{"formula": "Mn13Si3", "sg": "Pm-3m", "case": "V substituting for Mn (site 2 of 4), 1 in 26", "xc": "r2SCAN", "remark": "doubtful", "D(E) averaged from about 0.4 eV below to about 0.4 eV above EF [states/eV per atom]": 0.558, "spin polarization around the Fermi energy [%]": 94.57, "total magnetization of the cell [μ_B]": 12, "maximum local spin moment [μ_B]": 3.622}
{"formula": "tetragonal tantalum aluminum silicide (Ta4AlSi)", "sg": "P4/mcc", "case": "neutral B interstitial defect (B_{i}), 24-atom cell", "xc": "r2SCAN", "D(E) averaged from about 0.4 eV below to about 0.4 eV above EF [states/eV per atom]": 0.518}
{"formula": "orthorhombic sodium strontium tantalum oxide (NaSrTa2O6)", "sg": "Cmmm", "xc": "vdW-DF2", "D(E) averaged from about 0.4 eV below to about 0.4 eV above EF [states/eV per atom]": 0.180}
{"formula": "tetragonal intermetallic FePtPdNi", "sg": "I-4m2", "xc": "r2SCAN", "D(E) averaged from about 0.4 eV below to about 0.4 eV above EF [states/eV per atom]": 0.751, "spin polarization around the Fermi energy [%]": -62.91, "maximum local spin moment [μ_B]": 3.422}